{"compound": "HfB2 (hafnium diboride)", "space_group": "P6/mmm", "system": "diffusion of interstitial tungsten", "method": "r²SCAN", "remark": "not checked against measurements", "energy of the true interstitial above the lowest form, where it takes a host atom's site [eV]": 0.71}